DFT (r2SCAN) gives Sn impurity at the Σ9 (221)[1-10] symmetric tilt grain boundary in face-centered cubic Au (X_Au substitutional at the GB, distance to GB plane 4.0 Å, one X atom per 0.77 nm²) (remark: this method missed its lab check) an impurity segregation energy with respect to the substitutional position in bulk Au (negative = attractive) of -0.11 eV.